tetragonal Sn<sub>2</sub>Mg<sub>2</sub>Sr (space group I4/mmm, #139); vdW-DF-cx; elastic stiffness constant C<sub>33</sub> 75.35 GPa; elastic stiffness constant C<sub>44</sub> 13.01 GPa; polycrystalline Poisson's ratio ν (Hill average) 0.315; polycrystalline longitudinal sound velocity 3.864 km s⁻¹; speed of sound (shear waves, polycrystal) 2.008 km s⁻¹; Debye temperature from elastic constants 219.9 K
Rb3OI (space group Pm-3m); SevenNet-0 (machine-learned potential); lowest zone-centre optic mode frequency (negative when imaginary) 17.12 cm^-1
monoclinic ZnMgSi<sub>2</sub>Sb<sub>2</sub>P<sub>2</sub> (space group C2, #5); DFT-HSE06; formation enthalpy -0.19 eV/atom
tetragonal AlMnIr<sub>2</sub> (space group P4/mmm, #123); DFT-PBEsol; net magnetic moment μ 1.03 Bohr magnetons per atom
tetragonal MgRbH<sub>2</sub>F (space group P4/mmm, #123); DFT-HSE06; calculated E<sub>gap</sub> 3.80 eV
Sc5Ga3N8 (space group Pmmm), on the lattice of Sc5In3N8; DFT-HSE06; calculated direct gap E<sub>g</sub>,dir 1.881 eV
tetragonal NiCaGeSi<sub>2</sub> (space group I4mm, #107); PET-OMat-S (machine-learned potential); elastic stiffness constant C<sub>44</sub> 47.47 GPa; polycrystalline Poisson's ratio ν (Hill average) 0.303; polycrystalline longitudinal sound velocity 5.627 km s⁻¹; speed of sound (shear waves, polycrystal) 2.989 km s⁻¹; Debye temperature from elastic constants 386.9 K
Hf2TiCN2 (space group I4/mmm), on the lattice of Hf2ZrCN2; DFT-r2SCAN; 300 K lattice-scattering resistivity in the basal plane 18.63 μΩ cm; phonon-limited resistivity along the c axis at 300 K 51.37 μΩ cm; EPC constant λ 0.595; average distance an electron travels between collisions at 300 K 4.743 nm
tetragonal VTiAs (space group P4/nmm, #129); DFT-HSE06; formation enthalpy -0.55 eV/atom
monoclinic Pb<sub>6</sub>S<sub>5</sub> (space group C2/m, #12); DFT-r2SCAN; unit-cell edge length a 7.182 Å; lattice parameter b 12.46 Å; cell parameter along the c axis 7.242 Å; ρ<sub>calc</sub> 7.623 g/cm^3; mean NN distance 2.944 Å; lattice parameter β (conventional cell) 109.3 °
tetragonal AgCaSrBa<sub>2</sub> (space group P4/mmm, #123); r²SCAN+SOC; DOS within ~0.2 eV of E<sub>F</sub> 0.974 states/eV per atom
tetragonal Ga<sub>2</sub>Ti<sub>6</sub>N (space group I4/mmm, #139); DFT-PBEsol (remark: without LO-TO splitting); maximum zone-center phonon frequency (no LO-TO splitting) 595 cm^-1